{"formula": "polar orthorhombic (Pca21) Hf0.75Zr0.25O2 with Mg on 3.12% of the cation sites and compensating vacancies on 1.56% of the O sites", "case": "stress-free, one quasi-random Hf23Zr8MgO63 cell, single domain, axis 1 the long one and 3 along the polarization as counted from fluorite", "xc": "HSE06", "remark": "not checked against measurements", "elastic constant C11 [GPa]": 355, "elastic constant C22 [GPa]": 403, "elastic constant C33 [GPa]": 404, "elastic constant C23 [GPa]": 129, "elastic constant C13 [GPa]": 101, "elastic constant C12 [GPa]": 134}
{"formula": "Al,V-codoped polar orthorhombic ZrO2 (Pca2₁) with 3.12% Al and 3.12% V on the cation sites", "case": "stress-free, one quasi-random Zr30AlVO64 cell, single domain, axis 1 the long one and 3 along the polarization as counted from fluorite", "xc": "HSE06", "remark": "not checked against measurements", "elastic constant C11 [GPa]": 274, "elastic constant C22 [GPa]": 381, "elastic constant C33 [GPa]": 385, "elastic constant C23 [GPa]": 128, "elastic constant C13 [GPa]": 79, "elastic constant C12 [GPa]": 109}
{"formula": "Ba,Ta-codoped polar orthorhombic HfO2 (Pca2₁) with 6.25% Ba and 12.5% Ta on the cation sites", "case": "stress-free, one quasi-random Hf26Ta4Ba2O64 cell, single domain, axis 1 the long one and 3 along the polarization as counted from fluorite", "xc": "HSE06", "remark": "not checked against measurements", "elastic constant C11 [GPa]": 254, "elastic constant C22 [GPa]": 351, "elastic constant C33 [GPa]": 327, "elastic constant C23 [GPa]": 103, "elastic constant C13 [GPa]": 58, "elastic constant C12 [GPa]": 95}
{"formula": "polar orthorhombic (Pca21) HfO2 with Si on 3.12% of the cation sites and Ce on 3.12% of the cation sites", "case": "stress-free, one quasi-random Hf30SiCeO64 cell, single domain, axis 1 the long one and 3 along the polarization as counted from fluorite", "xc": "LDA", "remark": "not checked against measurements", "elastic constant C11 [GPa]": 387, "elastic constant C22 [GPa]": 406, "elastic constant C33 [GPa]": 397, "elastic constant C23 [GPa]": 143, "elastic constant C13 [GPa]": 128, "elastic constant C12 [GPa]": 157}